Q: What does r²SCAN give for monoclinic La4 Mg3 Ni2 (space group No. 10)?
A: The L* value is 81, the colour parameter a* is -3, the b* (CIELAB color) is 6 and the C* value in CIELAB color space is 7.

Q: What does r²SCAN give for rhombohedral Hf4 N8 Sc3 Zr1 (space group No. 166)?
A: The L* value is 95, the colour parameter a* is -17, the b* (CIELAB color) is 57 and the C* value in CIELAB color space is 60.